We ran DFT (PBEsol) on TaCu (Cmme) (on the lattice of TaAu) and found that its density of states within about 0.2 eV of the Fermi level is 0.846 states/eV per atom and its mean Fermi velocity is 4.134 10⁵ m/s. We ran LDA+SOC on ZrPd3 (Pm-3m) (on the lattice of YPd3) and found that its density of states within about 0.2 eV of the Fermi level is 0.592 states/eV per atom and its mean Fermi velocity is 1.975 10⁵ m/s.